Simulation summary

HfTi2Al4 (I4/mmm), (101) surface, 4.1 Å film
functional: DFT-LDA
calculated Eg: 0.00 eV

ordered Si0.5Ge0.25Sn0.25 (I2_12_12_1), neutral Sn vacancy, 32-atom cell, chemical potentials of the pure elements
functional: DFT (PBEsol)
formation energy: 2.74 eV

Nb3MoS7Se (R3m), neutral S vacancy (site 4 of 7), simulation box of 36 atoms
functional: r²SCAN+SOC
density of states N(E) averaged over approximately EF ± 0.4 eV: 0.493 states/eV per atom

MgTa2O6 (P4_2/mnm), substitutional Sn impurity at the Ta site, 1 out of 8
functional: DFT (PBEsol)
substitution energy: 6.31 eV

wolframite NiWO4, substitutional Ti impurity at the W site, 1 out of 4
functional: r2SCAN meta-GGA
remark: not the ground state
total magnetic moment per cell: 6 Bohr magnetons
largest single-site spin moment (m_max): 1.522 Bohr magnetons

Zr2Ti2CrN5 (R3m), neutral Ti antisite on the Zr site (site 2 of 2), simulation box of 40 atoms
functional: r²SCAN+rVV10
density of states N(E) averaged over approximately EF ± 0.4 eV: 0.347 states/eV per atom
spin polarization P close to the Fermi level: -8.04 %
total magnetic moment per cell: 9.297 Bohr magnetons
largest single-site spin moment (m_max): 2.433 Bohr magnetons

CaZnGe (P-62m)
functional: r²SCAN+SOC
density of states N(E) averaged over approximately EF ± 0.2 eV: 0.084 states/eV per atom

YRu6P4 (P-6m2), neutral P vacancy (9-fold site), simulation box of 33 atoms
functional: HSE06 hybrid DFT
density of states N(E) averaged over approximately EF ± 0.4 eV: 0.462 states/eV per atom

ScAuZn (P-62m)
functional: AM05
density of states N(E) averaged over approximately EF ± 0.4 eV: 0.669 states/eV per atom

BeCuGaSe3 (Cm), (010) surface plane, 5.7 Å thin film
functional: DFT (PBEsol)
calculated lowest direct bandgap: 0.932 eV

ordered AlAs0.5Sb0.5 (P3m1), (11-20) surface plane, 10.4 Å thin film
functional: HSE12
calculated lowest direct bandgap: 2.063 eV

Pt4Ni5 (I4/mmm), (100) surface plane, 7.8 Å thin film
functional: r2SCAN meta-GGA
mean nearest-neighbour (NN) spacing: 2.459 angstrom
distance between the top and bottom atomic planes of the slab: 6.515 angstrom
shortest interatomic distance: 2.362 angstrom

Zr3Nb2CN4 (Cm), neutral N vacancy (site 1 of 4), 30-atom cell, from the pure elements
functional: DFT (PBEsol)
formation energy: 2.39 eV

NiPtBi2O8 (P2/m), neutral Ni antisite on the Bi site, 24-atom cell, chemical potentials of the pure elements
functional: OFR2
remark: doubtful: it includes the strain energy of another functional's geometry
formation energy: 1.97 eV

Sr3Pt4Ge2 (C2/m)
functional: r2SCAN meta-GGA
density of states N(E) averaged over approximately EF ± 0.4 eV: 0.404 states/eV per atom

Mg2C3 (Pnnm), (001) surface, 9.3 Å film
functional: DFT (PBEsol)
calculated Eg: 1.02 eV